tetragonal LaAuCuGa2 in P4/nmm, no. 129, (110) surface, 8.7 Å thick film
functional: optB88-vdW
remark: doubtful
mean density of states in a window of roughly ±0.2 eV centred on E_F: 0.536 states/eV per atom